hybrid DFT (HSE06) gives Ge hopping along O-Si⁴⁺-O in amorphous SiO2, model A (around 30: Si-O-Si 127° and 132°) an energy change ΔE of the diffusion jump of 1.52 eV.
HSE06 (CP2K, on relaxed structures) gives the Si⁰–Si²⁺–O diffusion pathway for boron at the interface between (001) silicon and SiO2 (model A, entry 28: Si–Si = 2.35 Å, Si–O–Si = 141°) an energy change ΔE of the diffusion jump of 0.120 eV.
r2SCAN (VASP, on a learned potential's structure, mesh: 3) gives Si diffusion along the Si⁰-Si³⁺-O path with its Si⁰ replaced by B at the SiO2/Si(001) interface (model A, entry 25, Si-Si bond length 2.34 Å, Si-O-Si bond angle 140°) an energy change ΔE of the diffusion jump of -0.810 eV.
HSE06 (VASP, on a learned potential's structure, mesh: 2) predicts that Si migration along O-Si⁴⁺-O at the Si(110)/SiO2 interface (model A, around site 27, Si-O-Si angles 143° and 151°) has an energy change ΔE of the diffusion jump of -1.30 eV.